| formula | symmetry | theory | remark | result | expt. |
|---|---|---|---|---|---|
| monoclinic Cu₂SnS₃(010)/rhombohedral LaAlO₃(101̄4) | - | r2SCAN+rVV10 with HSE06 band edges | - | valence band offset Ev(Cu₂SnS₃) − Ev(LaAlO₃) 2.96 eV; conduction band offset Ec(Cu₂SnS₃) − Ec(LaAlO₃) -1.68 eV | - |
| L10 AlTi | - | DFT (r2SCAN) | - | compression modulus 114 GPa | AlTi (γ, P4/mmm): bulk modulus = 111 GPa |
| orthorhombic PtGeSe(010)/cubic ZnGa₂O₄(100) | - | r2SCAN+rVV10 with HSE06 band edges | - | valence band offset Ev(PtGeSe) − Ev(ZnGa₂O₄) 3.53 eV; conduction band offset Ec(PtGeSe) − Ec(ZnGa₂O₄) 0.0127 eV | - |
| Ti₃Ge₂ | #127 | DFT (r2SCAN) | - | compression modulus 138 GPa | - |
| rhombohedral Bi₂Te₂Se(0001) with a cubic Ir(111) overlayer | - | r2SCAN+rVV10 | this method failed a lab check: work of separation | work of separation 1.57 J m⁻² | - |
| Ti₈ON₇ | #225 | DFT (r2SCAN) | - | formation enthalpy -2.0 eV per atom | - |
| Ga4AlAs5 | R3m | hybrid DFT (HSE06) | - | calculated E_gap 1.6 eV | Al0.2Ga0.8As (alloy, F-43m): band gap = 1.7 eV (film, host layers of quantum well solar cell) |
| fcc Al(100) deposited on tetragonal CdGeAs₂(110) | - | r2SCAN+rVV10 with HSE06 band edges | this method failed a lab check: a barrier's change between two metals on one substrate | barrier height ΦBn -0.114 eV; barrier height ΦBp 0.568 eV | - |